DFT results

| Compound | Symmetry | Case | Method | 600 K Seebeck coefficient when doped to 1e+18 carriers per cubic centimeter [μV K⁻¹] | 600 K Seebeck coefficient when doped to 1e+19 carriers per cubic centimeter [μV K⁻¹] | 600 K Seebeck coefficient when doped to 1e+20 carriers per cubic centimeter [μV K⁻¹] | 600 K Seebeck coefficient when doped to 1e+21 carriers per cubic centimeter [μV K⁻¹] |
|---|---|---|---|---|---|---|---|
| Cd2Si2As3P | #5 | positive charge carriers (holes) | HSE06+SOC | 540 | 351 | 203 | 107 |